Boltzmann equation in r2SCAN predicts that YTiNbO6 [P21/c] has a fractional contribution of intermode tunnelling to κph at T = 300 K from the phonon Boltzmann equation in r2SCAN of 13.29 %, a max-to-min anisotropy ratio of the phonon thermal conductivity at 300 K from r²SCAN BTE calculations of 1.69, a κ_lat along the lowest-conductivity axis (T = 300 K, BTE, r²SCAN) of 3.56 W/(m·K), a mean relative phonon linewidth at 300 K (BTE, r2SCAN) of 1.97 % and an isotropic average of the lattice thermal conductivity at 300 K at the r2SCAN level of 4.75 W/(m·K). r2SCAN+rVV10 predicts that LiSm2GaO [P4/mmm] has a mass density of 6.89 g/cm^3, a formation energy with respect to competing phases of -42 meV per atom and a DOS at the Fermi level of 0.20 per eV per atom. AMSET without the carriers' screening of phonons (r2SCAN's bands fitted to HSE06's, with spin-orbit coupling) gives Ca3HgO4 [Pmmn] a μh (AMSET, 900 K) of 1 cm2/V·s, a (S²σ)_max for hole doping (AMSET, T = 900 K) of 7.8 μW/(cm K²), a p-type Seebeck coefficient S (10¹⁹ cm⁻³, 900 K, AMSET) of 593 μV K⁻¹, a ZT_max (p-type, T = 900 K, κph assumed) of 0.55, an AMSET hole mobility along the second-best axis at 900 K of 0.0 cm2/V·s and a polar optical phonon scattering rate of holes in the pure crystal at 900 K of 904.6 per ps. r2SCAN+rVV10 predicts that VSbO5 [C2/c, no. 15] has a volume of 14.1 Å³ per atom.